When holes in SrAs in P-62m is calculated with r²SCAN + SOC (remark: The undoped crystal's own electrons and holes change the coefficient by 10 μV/K or more up to 10¹⁸ per cm³ at 300 K, up to 10¹⁹ at 600 K and up to 10²⁰ at 900 K, and the second set's often at heavier doping and lower temperature too. Those values, of which some even have their sign reversed, hang on the gap, and on giving electrons and holes the same relaxation time. r2SCAN usually makes a gap too narrow. HSE06 gives these bands a gap of 0.55 eV), the maximum PF/τ at 300 K with a Seebeck coefficient of at least 100 μV/K in magnitude is 3.3 ×10¹⁰ W/(m K² s) and the maximum PF/τ at 600 K with a Seebeck coefficient of at least 100 μV/K in magnitude is 13 ×10¹⁰ W/(m K² s).
When conduction-band electrons in Cu2CdSiSe2S2 in Fmm2 is calculated with HSE06 + SOC, the maximum PF/τ at 600 K with a Seebeck coefficient of at least 100 μV/K in magnitude is 4.8 ×10¹⁰ W/(m K² s) and the maximum PF/τ at 900 K with a Seebeck coefficient of at least 100 μV/K in magnitude is 9.5 ×10¹⁰ W/(m K² s).